amorphous phase of InGaZnO<sub>4</sub> (270 K/ps quench), 96 O atoms, defect-free quenched configuration #3 / r2SCAN with semicore states (remark: such values missed their lab check; a learned potential made the glass) / average absolute nuclear quadrupole coupling constant C_Q of ¹⁷O across all sites: 3.82 MHz / mean absolute ¹⁷O C_Q of the 48 OM3 sites (M = metal): 4.96 MHz / mean absolute ¹⁷O C_Q of the 47 OM4 sites (M = metal): 2.58 MHz
a-InGaZnO (In:Ga:Zn = 2:1:1), in the absence of defects / HSE06 on r2SCAN geometries (remark: such values missed their lab check; a learned potential made the glass) / site-averaged absolute NQCC (C_Q) of O-17, mean across 7 quenched structures: 3.72 MHz / mean ¹⁷O QCC magnitude (C_Q, lowest of 7 quenched configurations): 3.48 MHz / highest per-sample mean magnitude of the ¹⁷O nuclear quadrupole coupling constant C_Q across 7 quenched samples: 3.96 MHz / scatter (1σ) of the mean size of the quadrupole coupling C_Q of ¹⁷O (over 7 quenched samples): 0.19 MHz / mean size of the quadrupole coupling C_Q of ⁶⁷Zn (mean over 7 quenched samples): 23.3 MHz / mean size of the quadrupole coupling C_Q of ⁶⁷Zn (lowest of 7 quenched samples): 20.7 MHz
a-InGaZnO (In:Ga:Zn = 2:2:1), 98 O atoms, defect-free quenched configuration #5 / r2SCAN with semicore states (remark: such values missed their lab check; a learned potential made the glass) / average absolute nuclear quadrupole coupling constant C_Q of ¹⁷O across all sites: 3.70 MHz / mean absolute ¹⁷O C_Q of the 54 OM3 sites (M = metal): 4.66 MHz / mean absolute ¹⁷O C_Q of the 44 OM4 sites (M = metal): 2.53 MHz
a-InGaZnO (In:Ga:Zn = 1:2:1), 99 O atoms, defect-free quenched configuration #1 / r2SCAN with semicore states (remark: such values missed their lab check; a learned potential made the glass) / average absolute nuclear quadrupole coupling constant C_Q of ¹⁷O across all sites: 3.99 MHz / mean absolute ¹⁷O C_Q of the 57 OM3 sites (M = metal): 5.00 MHz / mean absolute ¹⁷O C_Q of the 42 OM4 sites (M = metal): 2.63 MHz